MACE-MPA-0 (machine-learned potential) predicts that NiZr$_{2}$Si$_{2}$ (Immm, orthorhombic) has a G$_{Hill}$ of 102.0 GPa, an isotropic Young's modulus in the Voigt–Reuss–Hill (VRH) scheme of 249.5 GPa, a ν$_{VRH}$ of 0.223, an isotropic aggregate V$_{P}$ of 6.820 km s⁻¹, a transverse sound velocity v$_{t}$ of the polycrystalline aggregate of 4.072 km s⁻¹ and a Debye temperature Θ$_{D}$ from the average sound velocity of 532.0 K.
SevenNet-l3i5 (machine-learned potential) predicts that AuPt$_{3}$Ru$_{2}$V$_{2}$ (Fmmm, orthorhombic) has a G$_{Hill}$ of 84.94 GPa, an isotropic Young's modulus in the Voigt–Reuss–Hill (VRH) scheme of 228.5 GPa, a largest normal-mode wavenumber at the simulation cell's Brillouin-zone center of 237.2 cm-1, a ν$_{VRH}$ of 0.345, an isotropic aggregate V$_{P}$ of 4.849 km s⁻¹ and a transverse sound velocity v$_{t}$ of the polycrystalline aggregate of 2.358 km s⁻¹.
PBEsol predicts that Hf$_{2}$GeTiO$_{8}$ (Cmmm, orthorhombic) has a G$_{Hill}$ of 111.5 GPa, an isotropic Young's modulus in the Voigt–Reuss–Hill (VRH) scheme of 287.7 GPa, a ν$_{VRH}$ of 0.291, an isotropic aggregate V$_{P}$ of 7.082 km s⁻¹ and a transverse sound velocity v$_{t}$ of the polycrystalline aggregate of 3.848 km s⁻¹.
PET-OMat-S+D3(BJ) (machine-learned potential) gives K2HfI6 (R-3) a G$_{Hill}$ of 3.37 GPa, an isotropic Young's modulus in the Voigt–Reuss–Hill (VRH) scheme of 9.29 GPa, a c$_{11}$ of 20.21 GPa, a c$_{12}$ of 11.75 GPa, a c$_{13}$ of 7.51 GPa and a c$_{33}$ of 21.41 GPa.